Simulation summary

* Zn5In (C2/m): r²SCAN second-order elastic constant C46 -14.1 GPa
* C9H8MnO6 (P21): r2SCAN+rVV10 second-order elastic constant C44 16.5 GPa, second-order elastic constant C55 8.6 GPa, second-order elastic constant C66 14.2 GPa, second-order elastic constant C15 6.9 GPa, second-order elastic constant C25 3.8 GPa, second-order elastic constant C35 3.6 GPa